Calculated properties

BaPt2As2 in I4/mmm, neutral Ba vacancy, 25-atom cell; BEEF-vdW; electronic DOS in a window of about ±0.4 eV centered on the Fermi energy: 0.403 states/eV per atom
CoPtO2 in No. 166, substitutional In impurity at the Co site, 1 in 7; DFT-PBEsol; electronic DOS in a window of about ±0.4 eV centered on the Fermi energy: 0.260 states/eV per atom
In3Pt2Ca3 in No. 157, substitutional Ir impurity at the Pt site, 1 in 6; r2SCAN+rVV10+SOC; electronic DOS in a window of about ±0.4 eV centered on the Fermi energy: 0.521 states/eV per atom
Ba5Ag2Sn in Fmmm, Zn substituting for Ag, 1 in 8; HSE12s; electronic DOS in a window of about ±0.4 eV centered on the Fermi energy: 0.844 states/eV per atom
SnTa3 in No. 223; rev-vdW-DF2; electronic DOS in a window of about ±0.4 eV centered on the Fermi energy: 1.002 states/eV per atom
Ga3Co2Ba in No. 63, neutral vacant Ga site (7-fold site), 24-atom cell; optB86b-vdW; electronic DOS in a window of about ±0.4 eV centered on the Fermi energy: 0.863 states/eV per atom; spin polarization ratio near the Fermi energy: -2.36 %; net spin magnetisation per cell: 0.409 Bohr magnetons; maximum site-projected spin moment: 0.474 Bohr magnetons
PdZr2Hf in No. 123, neutral vacant Hf site, 32-atom cell; DFT-HSE06; electronic DOS in a window of about ±0.4 eV centered on the Fermi energy: 0.778 states/eV per atom
IrTiP in No. 62, neutral P antisite on the Ti site, 24-atom cell; PBEsol+U; electronic DOS in a window of about ±0.4 eV centered on the Fermi energy: 0.376 states/eV per atom
W2NbS4Te2 in No. 1, neutral vacant Te site (site 2 of 2), 36-atom cell; rVV10; electronic DOS in a window of about ±0.4 eV centered on the Fermi energy: 0.414 states/eV per atom
Rh12Ce4Si in No. 229; DFT-r2SCAN; electronic DOS in a window of about ±0.4 eV centered on the Fermi energy: 0.926 states/eV per atom
Ti9GeTe17 in R3m; rVV10; electronic DOS in a window of about ±0.4 eV centered on the Fermi energy: 0.563 states/eV per atom
HgSn2MgTe4 in No. 10, neutral vacant Hg site, 32-atom cell; DFT-HSE06; electronic DOS in a window of about ±0.4 eV centered on the Fermi energy: 0.227 states/eV per atom
Ta4C2SiGe in P-6m2; MGGAC; electronic DOS in a window of about ±0.4 eV centered on the Fermi energy: 0.319 states/eV per atom
CsCo3O6 in C2/m, neutral Co vacancy (site 2 of 2), 30-atom cell; DFT-PBEsol; electronic DOS in a window of about ±0.4 eV centered on the Fermi energy: 0.652 states/eV per atom; spin polarization ratio near the Fermi energy: -46.38 %; net spin magnetisation per cell: 8.793 Bohr magnetons; maximum site-projected spin moment: 0.759 Bohr magnetons
TiAgCuAl9 in P4mm, neutral Ag-on-Al antisite (next to 8 Al and 4 Ti), 24-atom cell; DFT-HSE06; electronic DOS in a window of about ±0.4 eV centered on the Fermi energy: 0.346 states/eV per atom
Au3MgBa2Ge4 in No. 115; SOGGA; electronic DOS in a window of about ±0.4 eV centered on the Fermi energy: 0.380 states/eV per atom
CsCl-type MnNi, substitutional Fe impurity at the Mn site, 1 in 16; SOGGA; electronic DOS in a window of about ±0.4 eV centered on the Fermi energy: 0.813 states/eV per atom; spin polarization ratio near the Fermi energy: -51.18 %; net spin magnetisation per cell: 69.41 Bohr magnetons; maximum site-projected spin moment: 3.526 Bohr magnetons
Pt2B in No. 194; BEEF-vdW; electronic DOS in a window of about ±0.4 eV centered on the Fermi energy: 0.507 states/eV per atom
Ni2PdSi4 in No. 166, substitutional Ga impurity at the Si site (9-fold site), 1 in 16; r2SCAN+SOC; electronic DOS in a window of about ±0.4 eV centered on the Fermi energy: 0.267 states/eV per atom
V2TiTaSi2 in No. 99; WC; electronic DOS in a window of about ±0.4 eV centered on the Fermi energy: 0.506 states/eV per atom
kotulskite (PdTe) in P63/mmc, Bi substituting for Pd, 12.5% Bi; DFT-r2SCAN; electronic DOS in a window of about ±0.4 eV centered on the Fermi energy: 0.536 states/eV per atom
Ni3Sn in P63/mmc, Bi substituting for Sn, 1 in 6; DFT-HSE06 (remark: doubtful: the average over energy may be far from the value at the Fermi level itself, and can even change the other way); electronic DOS in a window of about ±0.4 eV centered on the Fermi energy: 0.414 states/eV per atom
CsCl-type CuPd; SG4; electronic DOS in a window of about ±0.4 eV centered on the Fermi energy: 1.170 states/eV per atom
Ti7C3N4 in No. 166, substitutional Zr impurity at the Ti site (site 2 of 4), 14.3% Zr; v2-sregTM; electronic DOS in a window of about ±0.4 eV centered on the Fermi energy: 0.323 states/eV per atom